Calculated properties

AuK$_3$SeS (R3c, no. 161) by r²SCAN+D3(BJ)-ATM (remark: doubtful: it includes the strain energy of another functional's geometry) → mixing enthalpy with respect to R$\bar{3}$c K$_3$AuSe$_2$ and R$\bar{3}$c K$_3$AuS$_2$ 1.885 meV per atom